| Crystal | Symmetry | Method | Reflectance (450 nm) [%] | Reflectance (550 nm) [%] | Reflectance (633 nm) [%] | Reflectance (650 nm) [%] |
|---|---|---|---|---|---|---|
| Ca2NiPdN | P4/mmm | r2SCAN | 55 | 53 | 55 | 55 |
| Y4AuTe2Se | P2/m | r2SCAN+rVV10 | 29 | 30 | 32 | 32 |
| YPd2Zn3 | P6/mmm | r2SCAN | 38 | 64 | 71 | 72 |
| YZn11 | I41/amd | r2SCAN | 72 | 69 | 66 | 65 |